Compound, Symmetry, Case, Functional, E_vac − E_VBM [eV]
Al4PAs3, P3m1, "(11-20) surface, 4.0 Å film", HISS, 6.53